Simulation summary

- AlBiO4 (space group Cmmm), (100) surface, 13.0 Å film: r2SCAN+D3(BJ)-ATM calculated band gap 0.0 eV
- Sc2TaNbGe2 (space group P-4m2), (001) surface, 22.1 Å film: DFT-PBEsol calculated band gap 0.0 eV
- RbHg2InTe4 (space group I222), (010) surface, 4.4 Å film: rev-vdW-DF2 calculated band gap 1.9 eV
- WTa₁₀ (space group C2/m), (001) surface, film 12.3 angstroms in thickness: hybrid DFT (HSE06) calculated band gap 0.0 eV
- ordered Sr₀.₅Ca₀.₅Cu₂O₂ (space group I4̄m2): hybrid DFT (HSE06) calculated band gap 3.0 eV
- TaZr₂Ge₂ (space group P4/mbm), (100) surface, film 6.9 angstroms in thickness: r2SCAN+SOC calculated band gap 0.0 eV
- In₂Pt, (101) film, approximately 11 Å thick: HSE12 calculated band gap 0.0 eV
- Mg₂SrO₃ (space group Immm), (100) surface, film 10.0 angstroms in thickness: r2SCAN+D3(BJ)-ATM calculated band gap 2.9 eV